Computed values

trigonal V6Ga2N in P-3m1, partner: Zn(0001), face: (0 0 1); r²SCAN+rVV10; Wad on Zn(0001) (r²SCAN+rVV10): 3.23 J/m2
IrO2(100) (P4_2/mnm)/CaO(100) (Fm-3m) interface; r²SCAN+rVV10 (remark: this method failed a lab check: work of separation); work of separation: 0.649 J/m2